Calculated properties

optB88-vdW//rev-vdW-DF2 predicts that the reaction CH3CH2OH* → CH2CH2OH* + H* on Mo(110) precovered with 1.7 C6H6 per nm² (1.75 nm² cell) (remark: the same calculation in rev-vdW-DF2 missed its lab check on clean surfaces' barriers; any barrier to entering the layer is left out) has an energy of the transition state relative to the gas-phase reactant of -0.05 eV.

RPBE//rev-vdW-DF2 predicts that the reaction Ru(Me-amd)2(CO)2* → Ru(CH3NC(CH3)NCH2)(Me-amd)(CO)2* + H* on Ru(0001) precovered with 10.1 H per nm² (1.59 nm² cell, Me-amd: N,N'-dimethylacetamidinate) (remark: a stray imaginary mode, so a lower structure may lie near; the search may have missed a lower arrangement of the layer) has an energy of the transition state relative to the gas-phase reactant of 1.15 eV.